Computed values

Within r2SCAN+rVV10 with HSE06 band edges, a cubic BaTe(100)/cubic Rb2Te(111) heterostructure is found to have a valence band offset E_v(BaTe) − E_v(Rb2Te) of 0.140 eV and a conduction band offset E_c(BaTe) − E_c(Rb2Te) of -0.337 eV.
Within r2SCAN+rVV10 with HSE06 band edges, a trigonal CaMg2N2(10-11)/monoclinic Ta2O5(110) heterostructure is found to have a valence band offset E_v(CaMg2N2) − E_v(Ta2O5) of 2.70 eV and a conduction band offset E_c(CaMg2N2) − E_c(Ta2O5) of 1.32 eV.
Within r2SCAN+rVV10 with HSE06 band edges, P-3m1 MgBr2(0001) on P-4m2 AlGaAs2(112) [zincblende (110)] is found to have a valence band offset E_v(MgBr2) − E_v(AlGaAs2) of -2.47 eV and a conduction band offset E_c(MgBr2) − E_c(AlGaAs2) of 1.24 eV.
Within r2SCAN+rVV10 with HSE06 band edges, a B1 MgO(100)/PbFCl-type LaSF(001) heterostructure is found to have a valence band offset E_v(MgO) − E_v(LaSF) of 0.790 eV and a conduction band offset E_c(MgO) − E_c(LaSF) of 5.13 eV.
Within r2SCAN+rVV10 with HSE06 band edges, R-3c LaAlO3(0001) on P42/mnm TiO2(101) is found to have a valence band offset E_v(LaAlO3) − E_v(TiO2) of -0.629 eV and a conduction band offset E_c(LaAlO3) − E_c(TiO2) of 1.24 eV.
Within r2SCAN+rVV10 with HSE06 band edges, a B1 MgO(100)/tetragonal CsAgO(110) heterostructure is found to have a valence band offset E_v(MgO) − E_v(CsAgO) of -0.712 eV and a conduction band offset E_c(MgO) − E_c(CsAgO) of 3.25 eV.
Within r2SCAN+rVV10 with HSE06 band edges, a tetragonal GeO2(100)/chalcopyrite-type CuPN2(101) heterostructure is found to have a valence band offset E_v(GeO2) − E_v(CuPN2) of -1.90 eV and a conduction band offset E_c(GeO2) − E_c(CuPN2) of -1.44 eV.
a rhombohedral AlF3(0001)/hexagonal WSe2(0001) heterostructure, lattice match 2 was studied in r2SCAN+rVV10 with HSE06 band edges, where its valence band offset E_v(AlF3) − E_v(WSe2) equals -8.35 eV and its conduction band offset E_c(AlF3) − E_c(WSe2) equals 0.983 eV.